DFT results

r2SCAN predicts that Mg diffusion along the Σ5 twist grain boundary on the (001) plane of fcc Cu (remark: this method missed its lab check; may depend on the cell's width) has a migration barrier of the pair of substitutional Mg and a vacancy on Cu sites (along [310]) of 0.62 eV and a migration barrier of the pair of substitutional Mg and a vacancy on Cu sites (along [-130]) of 0.85 eV.